Computed values

- amorphous In₂O₃ (a-In₂O₃), O atom (bonded to 4 In; 3.40 Å from the defect) at an O vacancy with one H 2.8 Å away (charge -1; as H on metal; the missing O was bonded to 4 In; the metals nearest to the vacant site are In at 1.8 Å, In at 2.1 Å, In at 2.1 Å, In at 2.6 Å and In at 3.7 Å): LAK on r²SCAN geometries (remark: such values missed their lab check; a learned potential made the glass; it may ionize in a larger cell; metals trap two of the electrons, and in HSE06 such forms are almost never as stable as charge +1; the sign means little, as η is near 1) ¹⁷O quadrupolar coupling constant C_Q -1.78 MHz
- 2H-MoTe₂ in P6₃/mmc, Naᵢ: DD-RSH-CAM closest sodium–tellurium distance, charge state +1 2.85 Å, closest sodium–tellurium distance, charge state 0 2.83 Å
- the reaction Cu(P(CH3)3)(acac)* → Cu(CH3C(O)CHC(CH2)O)(P(CH3)3)* + H* on Al-terminated θ-CuAl2(001) precovered with 15.9 Al per nm², 1.83 nm² cell, acac: acetylacetonate: harmonic transition-state theory on optB88-vdW//rev-vdW-DF2 (remark: the same calculation in rev-vdW-DF2 missed its lab check on clean surfaces' barriers; an adsorbed state may be short-lived; the surface itself rearranges; may be too fast, as any rise to the separated fragments isn't counted) log₁₀ of the forward rate constant kf (s⁻¹) at 200 °C 2.3, log₁₀ of the forward rate constant kf (s⁻¹) at 300 °C 4.2, log₁₀ of the forward rate constant kf (s⁻¹) at 400 °C 5.6
- atomic Ti adsorbed on Al-terminated Al3Ti(110) precovered with 5.7 Al(CH3) per nm², 1.4 nm² cell: r²SCAN+rVV10//rev-vdW-DF2 (remark: the same calculation in rev-vdW-DF2 missed its lab check on clean surfaces; the layer rearranges into a lower form than its reference; the search may have missed a lower arrangement of the layer) ΔE_form vs. Ti(s) -0.43 eV, weakening of adsorption relative to the clean surface (positive if weaker) -1.00 eV
- clean (100) facet of MgO, etch step SF4(g) → F (on 1 Mg) + SF3 (on 2 Mg and 1 O), with the surface's Mg-O parted (SF4 breaking its S-F bond), in-plane cell area of 1.41 nm²: r²SCAN+rVV10 zero-point energy difference, product minus isolated reactants 0.02 eV
- O vacancy decorated with NH near the interface of amorphous La₂O₃ on amorphous SiO₂, at a depth of 0.5 Å in amorphous La₂O₃ from interface 1: DFT-r2SCAN (remark: one site in one model; a metastable level in HSE06; the passivant doesn't stay bonded at the defect; includes a wider rearrangement of the stack; involves a charge at which the stack's own anions bond to each other; an unsure charge correction; its depth differs with its charge; the same calculation in HSE06 missed its lab check) thermodynamic transition level ε(+5/+4) relative to the valence band maximum of amorphous La₂O₃ 1.17 eV
- SiO₂/4H-SiC(112̄0), Si atom (bonded to 2 O at 1.62 to 1.79 Å and 2 C at 1.82 to 1.83 Å; 1.7 Å from the defect's centre; 0.8 Å into the 4H-SiC from the interface) at a C vacancy (charge +2; 0.8 Å into the 4H-SiC from the interface) in a stack: PBEsol ΔSCF on HSE06 geometries (remark: atoms' shifts narrowly missed their lab check; one small model of the interface; atoms move off their sites; the frozen core made Si's shifts 12% too large in test molecules) ΔEB(Si 2p) relative to the mean EB inside the 4H-SiC without the defect 2.44 eV, initial-state component of the Si 2p binding-energy shift, referenced to the average peak position inside pristine 4H-SiC 1.97 eV, screening contribution to the Si 2p binding-energy shift, referenced to the average peak position inside the 4H-SiC without the defect 0.47 eV
- bare Rh(111) surface, reaction NH3 → NH2* + H* (dissociative adsorption), surface supercell of 0.99 nm²: RPBE//r²SCAN+rVV10 (remark: r2SCAN+rVV10 missed its lab check on barriers; its electronic state is in doubt; r2SCAN+rVV10's magnetism here may be an artefact) activation energy from the adsorbed state 1.53 eV, saddle-point energy relative to the separated reactants 0.95 eV, activation energy for the back reaction 1.18 eV
- Ti2AlC in P63/mmc, interstitial Cl, most stable site, Cl next to 2 Ti and 3 Al, Cl taken from Cl2 gas: RPBE on rescaled r²SCAN geometries (remark: not checked against measurements) heat of solution without zero-point correction 1.17 eV, energy of dissolution (r2SCAN ZPVE included) 1.21 eV
- oxidative reaction of H₂SO₅ with the Si–H bond of SiH(GeH₃)₂–H (a molecular model of SiGe) in aqueous medium, one-step oxidation by 1 molar preassociated etchant with 3 added explicit waters: PBE0-D3(BJ)/SMD//B3LYP-D4 (remark: this method missed its lab check) ΔG(separated reactants → reactant complex) at 25 °C 32.1 kJ/mol, ΔGTS relative to separated reactants, Si-O formation, H-O formation, Si-H scission, O-O scission and H transfer, 25 °C 101.2 kJ/mol, G(product complex) − G(separated reactants) at 25 °C -396.2 kJ/mol
- Al in Fm-3m, Mn-H pair (Mn on Al's site and interstitial H), 108-site supercell, 4.36 Å apart, sharing 1 host neighbour, H beside 4 Al: RPBE on rescaled r²SCAN geometries (remark: not checked against measurements) E_bind (> 0 attractive, < 0 repulsive) -0.004 eV
- bixbyite Y₂O₃, Ca_Y, Wyckoff 8a site, 6-fold coordinated by O, mean neighbour distance 2.28 Å: DFT-r2SCAN unpaired electron count at charge +1 0.0
- m-HfO₂, In_Hf-Y_Hf, charge -1, spin 1/2, about C1 symmetry, nucleus: Y with 7 O at 2.17 to 2.34 Å, part of the defect, 4.3 Å from the atom with the most spin: DFT-HSE06 (remark: this charge is never the stable one; the isotropic part lacks core polarization) ⁸⁹Y hyperfine A-tensor eigenvalue of smallest magnitude -0.96 MHz, ⁸⁹Y principal hyperfine coupling constant (intermediate in magnitude) -0.99 MHz, largest-magnitude principal value of the ⁸⁹Y hyperfine tensor -2.55 MHz
- a-GaZnO (Ga:Zn = 1:2), O atom (neighbours Ga at 1.89 Å (which has 4 O), Ga at 1.90 Å (4 O), Zn at 2.07 Å (4 O)), pristine structure from quench run 7: DFT-r2SCAN (remark: not checked against measurements; a learned potential made the glass) initial-state O 1s binding energy relative to the average for oxygen in the defect-free film 0.26 eV
- amorphous InGaZnO₄ with a surface OH density of 6.9 nm⁻², band of the bend of OH bonded to Ga (mixed with the bend of OH bonded to Ga and In; bend of OH bonded to two Zn; one mode per cell) at the reacting site after the step O-AlCl2* + H2O → O-AlCl(OH)* + HCl (earlier: AlCl3 monomer binds at O-H and loses Cl as HCl), simulation cell of 1.2 nm²: rev-vdW-DF2 (remark: not checked against measurements; one small patch, and a learned potential made the glass; the product may have lower forms) IR intensity per cell from the dynamic dipole normal to the surface 7.3 km/mol
- Re in P6₃/mmc, free-standing wire, 0.74 nm across and running along [0001],, periodic cell of 13 atoms, current parallel to the wire, at 300 K: PBEsol on rescaled r²SCAN geometries (remark: not checked against measurements) ballistic conductance for a Fermi level shift of -0.2 eV 2.36 G₀, ballistic conductance for a Fermi level shift of -0.1 eV 3.58 G₀, ballistic conductance for a Fermi level shift of +0.1 eV 5.39 G₀, ballistic conductance for a Fermi level shift of +0.2 eV 7.23 G₀
- HCOOH* → HCO* + OH* on molybdenum(110) with a preadsorbed acac layer of 2.3 acac per nm², 1.75 nm² cell, acac: acetylacetonate: r²SCAN+rVV10//rev-vdW-DF2 (remark: the same calculation in rev-vdW-DF2 missed its lab check on clean surfaces' barriers; the layer rearranges into a higher form than its reference, and a lower one may exist; the layer rearranges into a lower form than its reference; the layer has a lower arrangement that the search missed) reverse activation barrier from the separately adsorbed products 2.12 eV
- boron on the silicon site near the SiO₂/silicon(001) interface, distance from interface 1 into the Si: 7.8 Å: DFT-r2SCAN (remark: one site in one model; shallow levels aren't counted) charge state stable for all Fermi levels in the Si band gap -1 e
- a Ge dangling bond (backed by two Ge and one O) with added OH near the interface of GeO2 on Ge(001), 0.8 Å into the Ge from interface 1: DFT-HSE06 (remark: one site in one model; the passivant also bonds to other atoms; its depth differs with its charge) integrated spin density in charge state 0 0.00 μ_B
- amorphous InGaZnO_x (In/Ga/Zn molar ratio 1/4/1), O atom (bonded to 1 In and 2 Ga; 2.57 Å from the defect) at interstitial H (charge +1; as a hydroxyl; nearest metals Ga at 2.4 Å, In at 2.8 Å, Ga at 2.8 Å, Ga at 3.0 Å and In at 3.1 Å): LAK on r²SCAN geometries (remark: such values missed their lab check; a learned potential made the glass) ¹⁷O quadrupolar coupling constant C_Q 5.22 MHz
- polar orthorhombic (Pca21) ZrO2 with In on 6.25% of the cation sites and compensating vacancies on 1.56% of the O sites, (111) film at -2% biaxial strain, one quasi-random Zr30In2O63 cell, uniform polarization reversal with oxygen crossing the cation planes, through Pbcm: HSE06 on r²SCAN+rVV10 geometries (remark: not checked against measurements) activation barrier for ferroelectric switching 158.0 meV per formula unit
- Mo1 P1 in P6̄m2, WC prototype, fully relaxed shear in the (101̄0)[1̄21̄0] slip system: RPBE (remark: the same calculation in r2SCAN missed its lab check) τ_ideal (true shear stress, first peak) 14.5 GPa
- gas-phase dissociation Pt(CO)2(PMe3) → Pt(CO)2 + PMe3: PBE0-D3(BJ)//ωB97X-D3(BJ) (remark: not checked against measurements) bond dissociation energy D_0 1.54 eV
- clean Si(100)-p(2×2) with buckled dimers, one impact of a neutral 25 eV Ar atom, incident at 55° from the normal, on a line that passes 0.80 Å from Si at the top and 1.31 Å from Si 1.4 Å below the top, slab at 0 K, at the moment of the greatest force on the projectile: r²SCAN+rVV10 on r²SCAN geometries (remark: not checked against measurements; one trajectory, not a mean) P.E. w.r.t. the resting slab and a non-interacting projectile 6.86 eV